Simulation summary

crystal	symmetry	system	method	remark	result	experiment
rhombohedral In$_7$PAs$_5$Sb	R3m, no. 160	-	r2SCAN+D3(BJ)	-	computed band gap 0.00 eV	-
tetragonal In$_2$P$_3$N$_5$	I$\bar{4}$m2, no. 119	P = 2 GPa	HSE06	without LO-TO splitting	highest zone-center phonon frequency 532 cm⁻¹	-
rhombohedral LuTiN$_2$	R$\bar{3}$m, no. 166	-	r2SCAN-L	-	volume 11.2 Å³ per atom	-
orthorhombic tungsten diboride	Cmmm, no. 65	-	r2SCAN	-	lattice constant a 3.001 Å; lattice constant b 5.203 Å; lattice constant c 3.361 Å; density 13.00 g/cm³; mean distance to the nearest neighbour 1.959 Å; mean distance from W to its 12 nearest neighbours 2.414 Å	WB2 (phase not stated): density = 13 g/cm³